Simulation summary

According to r2SCAN with HSE06 band edges, a Rh-site vacancy (V_Rh) in rhodium diantimonide (#14) (remark: further charges may be stable) has a (0/-1) defect level above the top of the valence band of 0.00 eV and a (0/-1) defect level below the bottom of the conduction band of 0.11 eV.
According to HSE, interstitial O in calcite-type InBO3 (R-3c) has a (+1/0) defect level above the top of the valence band of 0.79 eV, a (+1/0) defect level below the bottom of the conduction band of 3.91 eV, a (0/-1) defect level above the top of the valence band of 2.81 eV, a (0/-1) defect level below the bottom of the conduction band of 1.89 eV, a (-1/-2) defect level above the top of the valence band of 2.87 eV and a (-1/-2) defect level below the bottom of the conduction band of 1.83 eV.
According to HSE, the (11-20) face of Sr6ScGaB6O18 (#148) (outermost layer SrO, subsurface Sr, from the bulk band edges) has an ionisation energy of 5.1 eV.
According to r²SCAN, the complex formed by S on the O site and F on the O site (S_O–F_O) in monoclinic hafnium dioxide (remark: F_O–S_O(+5) may not be converged; a level of F_O–S_O may be missing) has an Eb for F_O^{+1} + S_O^{+4} -> (F_O-S_O)^{+5} (energy cost of separating the pair) of -0.57 eV.
According to r2SCAN with HSE06 band edges, Mg on the In site (Mg_In) in GaInO3 (#148) (under the most favorable growth conditions for the defect) has an E_f(q = +1, EF = E_VBM) of 1.83 eV, an E_f(q = 0, EF = E_VBM) of 1.84 eV and an E_f(q = -1, EF = E_VBM) of 2.97 eV.
According to r2SCAN+rVV10, the (001) face of C18H10Cl8CuF4N2S2 (#2) (outermost layer H, subsurface H (out of CH), C (out of CuC2), C (out of CH), N, C, C (out of CCl) and H, from the bulk band edges) has an EA of 4.3 eV.
According to r²SCAN, the (001) face of RuBi2O6 (#12) (outermost layer Bi, subsurface O) has a local magnetic moment of the topmost Ru atoms of 0.65 μ_B.
At the r2SCAN on a learned potential's paths level, Al hopping between interstitial positions in vanadium aluminum carbide MAX phase (path: the easiest) shows an activation barrier for hopping of 0.26 eV.